1. HgZn3Te4 in P-43m: DFT-r2SCAN mean atomic volume 30.2 Å3/atom
2. PbCuO2 in Imma: DFT-HSE06 mean atomic volume 14.3 Å3/atom